DFT results

6-fold site of α-AlF$_{3}$(01-12), ligand transfer F* + HCl → Cl* + HF, which hands Cl to a top Al atom (originally bonded to 6 F), 1.92 nm² cell
functional: r²SCAN+rVV10
length of the newly formed Cl-Al bond in the product: 2.14 Å

fluorinated (0001)-oriented alpha-phase Al$_{2}$O$_{3}$, fluorine areal density 10.2×10¹⁴ cm⁻², ligand transfer F* + SiHCl(CH3)2 → Cl* + SiHF(CH3)2, which hands Cl to a top Al atom (originally bonded to 2 O and 2 F), 1.37 nm² cell
functional: r²SCAN+rVV10
remark: the starting site has a lower form
length of the newly formed Cl-Al bond in the product: 2.06 Å